First-principles data

Formula & Space group & System & Functional & Density of states within about 0.4 eV of the Fermi energy [states/eV per atom] \\
\hline
A15 Mo$_{3}$Si & - & - & GGA-PBEsol & 0.498 \\
NiS & P$\bar{3}$m1, no. 164 & neutral antisite S on the Ni sublattice, simulation box of 36 atoms & GGA-PBE & 0.744 \\
ordered W$_{0.25}$Mo$_{0.75}$ & Cmmm, no. 65 & Ta atom occupying a Mo lattice site (next to 8 Mo), 16.7% Ta-doped & GGA-PBEsol & 0.516 \\
Li2PtOsO6 & R-3 & neutral Pt vacancy, 40-atom cell & GGA-PBEsol & 0.324 \\